ωB97X-D3(BJ) gives an intermediate of the gas-phase ligand exchange Hf(N(CH3)2)3Cp + AlH3 → HfH(N(CH3)2)3 + AlH2Cp (singlet, with both the old and the new bonds) an entropy relative to the separated reactants at 298 K and 1 bar of -155.5 J/(mol K), an internuclear distance R(Hf–Al) of the additional bond between the two reactant fragments of 3.49 Å, a Mayer bond order of the extra hafnium–aluminum bond connecting the two reactant fragments of 0.20 and a Hirshfeld fragment charge (first reactant) of 0.18 e.